amorphous form of InGaZnO₄, Zn atom (neighbours O at 1.88, 1.90 and 2.02 Å; H at 1.73 Å; nearest metal Zn at 2.71 Å; 1.73 Å from the defect) at interstitial H (charge 0; as H on metal; nearest metals Zn at 1.7 Å, Zn at 1.7 Å, Ga at 3.1 Å, Ga at 3.2 Å and Zn at 3.4 Å) / HSE06 on r2SCAN geometries (remark: a learned potential made the glass; the structure isn't a minimum in HSE06; this form is never the stable one in HSE06) / s-channel spin population in the atom's projector augmented-wave sphere: -0.011 electrons / p-orbital spin population in the atom's PAW sphere: 0.017 electrons / atomic d spin population ρd within the PAW radius: 0.058 electrons